Relaxed structures from a DFT study of the aqueous equilibrium [Zr(H3SiO4)2(OH)2(H2O)3] ⇌ [Zr(H3SiO4)2(OH)3(H2O)]⁻ + H2O + H⁺; ligand, in any protonation state: silicate

They can include metastable forms and fragments. Learned potentials proposed many of the starting structures.

A dissolved species (11 H, 12 O, 2 Si and 1 Zr atoms, charge -1, singlet), relaxed in B3LYP-D4 in a continuum of water:
26
pbc="F F F"
Zr 0.859 0.302 -0.96
O -0.077 -0.287 0.9
Si 0.143 -1.527 1.898
O 1.738 -1.759 2.197
O -0.518 -2.828 1.092
O -0.545 -1.384 3.382
O -1.02 1.147 -1.39
Si -1.92 2.136 -0.486
O -3.385 2.565 -1.094
O -2.286 1.369 0.928
O -1.057 3.523 -0.228
O 1.406 2.219 -0.472
O 2.535 -0.592 -0.064
O 1.532 0.126 -2.847
O -0.057 -1.865 -1.458
H -0.377 -3.721 1.44
H 2.222 2.439 -0.001
H -1.585 0.697 1.114
H -0.274 -2.406 -0.663
H -1.509 -1.449 3.449
H 1.62 -0.605 -3.472
H -0.091 3.316 -0.256
H 3.341 -0.791 -0.561
H 2.256 -1.394 1.422
H -3.402 3.208 -1.818
H 0.451 -2.438 -2.053

A dissolved species (9 H, 11 O, 2 Si and 1 Zr atoms, charge -1, singlet), relaxed in B3LYP-D4 in a continuum of water:
23
pbc="F F F"
Zr 0.932 1.627 -0.179
O -1.309 -0.435 2.616
Si -1.96 0.423 1.36
O -0.818 1.415 0.835
O -2.554 -0.615 0.238
O -3.232 1.345 1.857
O 0.459 -0.045 -1.357
Si 0.706 -1.623 -1.388
O -0.638 -2.316 -0.695
O 2.073 -2.007 -0.567
O 0.915 -2.291 -2.881
O 2.552 0.439 0.341
O 0.914 2.828 -1.814
O 1.668 3.088 1.014
H -1.83 -1.169 2.974
H -1.919 -1.281 -0.12
H -4.04 0.891 2.141
H -0.739 -3.28 -0.7
H 2.427 -1.19 -0.113
H 0.146 -2.332 -3.468
H 3.166 0.759 1.017
H 0.652 2.462 -2.671
H 2.43 3.307 1.562

A dissolved species (11 H, 12 O, 2 Si and 1 Zr atoms, charge -1, singlet), relaxed in B3LYP-D4 in a continuum of water:
26
pbc="F F F"
Zr 0.906 1.262 0.092
O -0.895 0.966 1.08
Si -1.965 -0.233 1.179
O -2.131 -0.938 -0.32
O -3.42 0.313 1.717
O -1.524 -1.449 2.194
O 1.395 -0.675 0.096
Si 1.164 -2.279 -0.09
O -0.33 -2.757 0.188
O 2.299 -2.966 0.919
O 1.681 -2.72 -1.621
O -0.107 3.374 -0.12
O 2.004 1.899 1.653
O -0.559 0.78 -1.714
O 2.058 1.944 -1.423
H -0.999 -2.11 1.654
H -0.141 0.408 -2.506
H 2.273 -3.931 0.992
H 2.775 2.482 1.622
H 1.012 -2.661 -2.318
H -3.61 1.257 1.617
H -1.061 3.416 0.056
H 1.862 2.35 -2.276
H -1.497 -1.732 -0.329
H -1.231 0.117 -1.411
H 0.041 3.884 -0.932

A dissolved species (11 H, 12 O, 2 Si and 1 Zr atoms, charge -1, singlet), relaxed in B3LYP-D4 in a continuum of water:
26
pbc="F F F"
Zr 0.851 0.387 -0.985
O -0.1 -0.248 0.855
Si 0.129 -1.5 1.831
O 1.726 -1.72 2.152
O -0.456 -2.828 1.009
O -0.699 -1.287 3.232
O -1.034 1.223 -1.41
Si -1.947 2.191 -0.497
O -3.352 2.726 -1.16
O -2.317 1.383 0.896
O -1.104 3.579 -0.198
O 1.373 2.298 -0.447
O 2.525 -0.511 -0.09
O 1.535 0.261 -2.87
O -0.039 -1.778 -1.529
H -0.155 -3.712 1.269
H 2.179 2.513 0.044
H -1.613 0.708 1.07
H -0.23 -2.345 -0.746
H -0.738 -2.011 3.875
H 1.634 -0.451 -3.516
H -0.137 3.381 -0.219
H 3.34 -0.684 -0.582
H 2.249 -1.35 1.384
H -4.088 2.1 -1.217
H 0.466 -2.324 -2.151

A dissolved species (11 H, 12 O, 2 Si and 1 Zr atoms, charge -1, singlet), relaxed in B3LYP-D4 in a continuum of water:
26
pbc="F F F"
Zr 0.227 0.414 -1.234
O -2.19 2.109 0.977
Si -0.637 2.219 1.515
O 0.334 1.744 0.31
O -0.346 3.756 2.034
O -0.398 1.357 2.887
O 1.995 -2.181 0.928
Si 0.374 -2.079 1.174
O -0.299 -1.197 0.021
O -0.228 -3.606 1.344
O 0.019 -1.351 2.624
O -0.277 -1.211 -2.865
O -1.792 0.98 -1.42
O 2.161 -0.407 -1.01
O 0.89 1.511 -2.811
H 0.326 -1.77 3.442
H -0.593 -0.899 -3.728
H -2.476 0.459 -1.864
H 2.938 -0.056 -1.466
H -0.574 4.476 1.428
H 1.618 1.379 -3.432
H 0.033 -4.262 0.681
H -0.263 0.384 2.796
H -0.88 -1.924 -2.599
H 2.265 -1.539 0.203
H -2.228 1.692 0.068

A dissolved species with 12 outer waters (35 H, 24 O, 2 Si and 1 Zr atoms, charge -1, singlet), relaxed in B3LYP-D4 in a continuum of water:
62
pbc="F F F"
Zr 0.263 0.637 -1.09
O -1.799 2.087 1.566
Si -0.203 2.485 1.745
O 0.599 1.821 0.512
O -0.024 4.121 1.73
O 0.34 1.987 3.204
O 2.709 -0.986 1.156
Si 1.174 -1.481 1.481
O 0.213 -1.066 0.252
O 1.124 -3.112 1.739
O 0.766 -0.789 2.922
O -0.386 -0.859 -2.8
O -1.859 0.757 -0.775
O 2.251 0.003 -1.371
O 0.259 2.194 -2.382
H -0.076 -1.113 3.373
H -1.226 -0.509 -3.187
H -2.294 -0.055 -0.472
H 2.874 0.574 -1.846
H -0.076 4.456 0.797
H -0.003 2.225 -3.326
H 1.298 -3.651 0.917
H 0.541 1.023 3.226
H -0.624 -1.734 -2.391
H 2.771 -0.579 0.256
H -1.965 1.628 0.69
O -3.115 0.454 3.337
H -2.644 1.052 2.706
H -3.938 0.213 2.885
O -2.609 0.624 -3.378
H -3.502 0.268 -3.498
H -2.497 0.785 -2.402
O 2.79 -2.52 -2.15
H 2.572 -1.587 -1.874
H 2.497 -2.581 -3.071
O -0.949 -2.959 -1.201
H -0.611 -2.299 -0.531
H -1.884 -3.105 -0.993
O -0.135 4.581 -0.987
H -0.014 3.734 -1.489
H -0.967 4.951 -1.317
O 1.402 -4.36 -0.64
H 1.951 -3.736 -1.176
H 0.486 -4.119 -0.897
O -0.672 1.849 -5.04
H -0.032 1.114 -5.166
H -1.437 1.429 -4.594
O 1.191 -0.285 -5.02
H 1.085 -0.957 -5.71
H 0.729 -0.652 -4.235
O -1.475 -3.889 2.406
H -0.545 -3.696 2.145
H -1.983 -3.798 1.586
O -1.466 -1.622 4.027
H -1.646 -2.417 3.475
H -2.117 -0.932 3.746
O 2.733 -0.458 4.87
H 2.029 -0.591 4.197
H 2.355 -0.809 5.689
O 2.213 5.218 2.978
H 2.145 6.177 2.864
H 1.414 4.857 2.531

A dissolved species with 12 outer waters (35 H, 24 O, 2 Si and 1 Zr atoms, charge -1, singlet), relaxed in B3LYP-D4 in a continuum of water:
62
pbc="F F F"
Zr -0.198 -0.194 -1.147
O -2.243 1.767 1.204
Si -0.636 1.866 1.588
O 0.179 1.217 0.341
O -0.181 3.418 1.856
O -0.386 1.141 3.032
O 1.518 -1.686 1.763
Si -0.064 -2.157 1.688
O -0.738 -1.539 0.364
O -0.122 -3.816 1.698
O -0.842 -1.623 3.027
O -1.128 -1.695 -2.558
O -2.048 0.826 -1.293
O 1.685 -1.169 -0.917
O 0.664 0.733 -2.804
H -0.632 -2.026 3.916
H -0.874 -1.547 -3.505
H -2.806 0.478 -1.783
H 2.456 -0.805 -1.379
H 0.006 3.957 1.04
H 1.642 0.815 -2.832
H 0.406 -4.176 0.955
H -0.605 0.185 3.108
H -1.066 -2.677 -2.367
H 1.838 -1.422 0.865
H -2.369 1.44 0.267
O -3.902 0.116 2.688
H -4.764 0.556 2.696
H -3.32 0.721 2.172
O 0.314 4.596 -0.513
H -0.416 4.21 -1.075
H 0.239 5.557 -0.604
O -1.638 3.464 -1.991
H -1.19 3.345 -2.86
H -1.815 2.534 -1.699
O 3.404 1.035 -2.334
H 3.133 1.703 -1.654
H 3.991 1.507 -2.943
O 0.257 -5.15 4.079
H 0.165 -4.742 3.185
H 1.181 -5.436 4.132
O 0.954 4.371 4.185
H 0.829 5.331 4.163
H 0.546 4.049 3.348
O -0.298 -2.802 5.366
H 0.5 -2.44 5.781
H -0.032 -3.691 5.017
O 2.412 2.642 -0.364
H 1.681 2.046 -0.069
H 1.927 3.462 -0.578
O -0.161 2.84 -4.24
H -0.677 2.494 -4.983
H 0.144 2.033 -3.738
O 1.448 -3.852 -0.7
H 2.271 -4.318 -0.909
H 1.63 -2.88 -0.846
O -0.902 -4.265 -1.96
H -0.004 -4.233 -1.54
H -0.802 -4.827 -2.743
O -0.097 -0.815 -4.899
H 0.246 -0.157 -4.237
H -0.711 -0.317 -5.459

A dissolved species with 12 outer waters (35 H, 24 O, 2 Si and 1 Zr atoms, charge -1, singlet), relaxed in B3LYP-D4 in a continuum of water:
62
pbc="F F F"
Zr 1.67 0.432 -0.748
O 0.828 0.079 1.212
Si 0.924 -1.117 2.287
O 2.516 -1.497 2.524
O 0.125 -2.395 1.586
O 0.291 -0.795 3.755
O -0.246 1.333 -1.092
Si -0.945 2.537 -0.252
O -2.496 2.86 -0.638
O -0.951 2.084 1.336
O -0.053 3.909 -0.469
O 2.328 2.351 -0.472
O 3.377 -0.407 0.166
O 2.185 0.107 -2.691
O 0.854 -1.744 -1.012
H 0.208 -3.301 1.995
H 3.058 2.523 0.149
H -0.337 1.31 1.472
H 0.434 -2.17 -0.235
H -0.705 -0.727 3.778
H 1.788 -0.526 -3.307
H 0.901 3.664 -0.495
H 4.071 -0.73 -0.439
H 3.04 -1.209 1.727
H -2.704 3.356 -1.483
H 0.358 -1.985 -1.84
O 4.798 -0.886 -2.426
H 4.759 -1.82 -2.679
H 3.888 -0.544 -2.597
O -1.677 2.553 -4.654
H -2.127 2.368 -5.492
H -1.672 1.692 -4.165
O 3.068 -4.046 3.413
H 2.969 -3.122 3.079
H 3.759 -4.442 2.86
O 4.438 1.672 1.592
H 3.933 1.708 2.417
H 4.077 0.88 1.115
O -3.147 1.932 2.962
H -3.803 1.766 2.249
H -2.317 2.071 2.447
O -2.407 -0.659 3.585
H -2.532 -1.029 2.682
H -2.694 0.281 3.479
O -2.989 4.157 -2.896
H -3.934 4.165 -3.111
H -2.564 3.602 -3.601
O 0.508 -4.775 2.759
H 1.461 -4.65 2.997
H 0.495 -5.517 2.135
O -0.371 -2.107 -3.347
H -1.02 -2.822 -3.427
H -0.901 -1.27 -3.33
O -1.635 0.295 -3.093
H -2.538 0.161 -2.767
H -1.128 0.669 -2.314
O -4.585 1.5 0.566
H -4.482 0.561 0.352
H -3.859 1.952 0.075
O -2.445 -1.561 0.895
H -1.545 -1.931 1.034
H -2.298 -0.744 0.394

A dissolved species with 12 outer waters (35 H, 24 O, 2 Si and 1 Zr atoms, charge -1, singlet), relaxed in B3LYP-D4 in a continuum of water:
62
pbc="F F F"
Zr 0.23 -0.579 -0.101
O -0.64 -0.849 1.818
Si -0.193 -1.51 3.221
O 1.465 -1.453 3.321
O -0.735 -3.056 3.364
O -0.778 -0.731 4.54
O -1.235 0.834 -0.401
Si -2.35 1.654 0.43
O -3.628 2.127 -0.482
O -2.945 0.666 1.605
O -1.697 3.029 1.07
O 1.587 0.939 0.203
O 1.666 -1.97 0.607
O 0.607 -0.928 -2.113
O -1.354 -2.27 -0.571
H -0.342 -3.66 2.691
H 2.539 0.72 0.104
H -2.255 -0.001 1.846
H -1.974 -2.43 0.157
H -0.16 -0.074 4.926
H -0.171 -0.965 -2.705
H -0.823 2.899 1.534
H 2.525 -2.021 0.162
H 1.855 -1.58 2.422
H -3.518 2.953 -1.032
H -0.978 -3.171 -0.829
O -0.244 -4.576 -1.199
H 0.143 -4.701 -0.302
H 0.504 -4.23 -1.746
O -3.177 4.23 -2.094
H -2.24 4.43 -1.836
H -3.673 5.037 -1.887
O 1.587 0.71 5.132
H 1.88 0.011 4.51
H 1.98 0.467 5.984
O 2.629 0.627 -3.026
H 1.883 0.029 -2.757
H 2.308 1.509 -2.75
O 4.122 0.138 -0.74
H 3.692 0.306 -1.616
H 4.891 0.727 -0.72
O 1.722 -3.321 -2.677
H 1.373 -2.413 -2.461
H 2.585 -3.369 -2.239
O -4.015 0.638 -2.847
H -3.93 1.331 -3.519
H -3.899 1.111 -1.992
O 0.696 2.531 2.178
H 1.118 1.963 1.476
H 1.261 3.313 2.253
O 1.495 2.916 -1.647
H 1.487 2.227 -0.926
H 2.253 3.482 -1.437
O -0.681 4.574 -1.04
H 0.066 4.001 -1.333
H -1.008 4.13 -0.227
O 0.726 -4.335 1.373
H 1.432 -4.886 1.741
H 1.168 -3.483 1.078
O -2.082 -1.353 -3.162
H -2.016 -1.724 -2.26
H -2.732 -0.619 -3.073
